Calculated properties

gamma-HMnO2 (P21/c) by PBE+U -> theoretical maximum gap around the Fermi energy 1.792 eV, theoretical HOMO-LUMO gap 1.792 eV
HfGeSi4N8 (R3m) by DFT (LDA) -> density 6.082 g/cm^3, average nearest-neighbour interatomic distance 1.852 angstrom, a 5.656 angstrom, unit-cell parameter c 14.06 angstrom, average nearest-neighbor distance around Ge (CN = 4) 1.876 angstrom, average nearest-neighbor distance around Hf (CN = 4) 2.063 angstrom
RbH2CdOI3 (Cc), N replacing O (NO), 1 in 4 by DFT (LDA) -> net spin magnetic moment per cell 1 μ_B, maximum site-projected spin moment 0.772 μ_B
ordered W0.5Mo0.5Te2, sheet by DFT (PBEsol) -> density of states within about 0.4 eV of the Fermi energy 0.251 states/eV per atom
L12 Fe3Ni(111) slab, 6.0 Å film by DFT (PBEsol) -> vacuum work function 5.01 eV
CrSbS3 (P3m1), sheet, 1 layer by DFT (LDA) -> magnetic moment per atom 0.60 μB/atom
hcp Rh (P63/mmc), (0001) surface, 8.7 Å film by DFT (PBEsol) -> vacuum work function 5.37 eV; vs experiment: Rh (phase not stated): work function = 4.8 eV (polycrystal, from Richardson plot, thermionic emission)
ZnGeHf2O6 (R3) by DFT (PBEsol) -> hole conductivity effective mass (directional harmonic mean) 1.910 m_e, max. Γ phonon freq. (computed cell) 765.9 cm-1
Mg3FeB8 (Cmmm), neutral Mg vacancy (site 2 of 2), 24-atom cell, from the pure elements by MACE-MPA-0 (machine-learned potential) -> ΔEf 2.04 eV
ordered Zr0.5Ti0.5Si2(110) slab (F222), 8.6 Å film by DFT (LDA) -> density of states within about 0.2 eV of the Fermi energy 0.654 states/eV per atom
ordered InTe0.5Se0.5 (Pmn21), sheet, 1 layer by rev-vdW-DF2 -> hole conductivity effective mass (directional harmonic mean) 3.445 m_e
ordered Si0.5Sn0.125Ge0.375 (P-43m) by DFT (r2SCAN) -> density 4.102 g/cm^3, average nearest-neighbour interatomic distance 2.440 angstrom, a 5.664 angstrom, average nearest-neighbor distance around Sn (CN = 4) 2.539 angstrom, average nearest-neighbor distance around Ge (CN = 4) 2.425 angstrom
ordered MoS0.75Te0.5Se0.75 (Pm) by DFT (LDA) -> volume 20.1 Å^3/atom
Au (Fm-3m), (110) surface, 8.7 Å film by DFT (PBEsol) -> average nearest-neighbour interatomic distance 2.822 angstrom, geometric slab thickness excluding atomic radii 7.043 angstrom, min. internuclear distance 2.813 angstrom
W2Te3S, sheet by hybrid DFT (HSE06) (remark: doubtful: the step to a band edge, which was taken from another method's bands, may not hold here) -> theoretical band-gap energy 0.34 eV
GeSiCSn (R3m), N replacing C (NC), 1 in 7 by DFT (r2SCAN) -> density of states within about 0.4 eV of the Fermi energy 0.107 states/eV per atom
ZnSiBi2 (R3m) by PBE+D4 -> density of states within about 0.2 eV of the Fermi energy 0.267 states/eV per atom, mean Fermi velocity ⟨vF⟩ 4.918 10⁵ m/s
antifluorite Mg2Ge, neutral Ge antisite on the Mg site (GeMg), 24-atom cell, Ge-rich by DFT (LDA) (remark: doubtful: it includes the strain energy of another functional's geometry) -> ΔEf 0.74 eV
Sc-Co-Sn compound ScCoSn (Fmmm), (110) slab, 4.6 Å film by SevenNet-0 (machine-learned potential) -> surface energy σ 0.99 J/m2
silver chromium telluride (AgCrTe2) (R3m) by DFT (PBE) -> magnetic moment per atom 0.75 μB/atom
hafnium titanium nitride (HfTiN) (Pmn21), (100) slab, 9.4 Å film by DFT (PBEsol) -> surface energy σ 2.72 J/m2
ferruccite (NaBF4) (Cmcm), (001) surface, 13.7 Å film by DFT (PBE) (remark: doubtful: it includes the strain energy of another functional's geometry) -> surface energy σ 0.08 J/m2
Hf4C3N(11-20) slab (R-3m), 4.9 Å film by DFT (r2SCAN) -> density of states within about 0.2 eV of the Fermi energy 0.417 states/eV per atom
WSeTe (P63mc) by rev-vdW-DF2 -> volume 22.9 Å^3/atom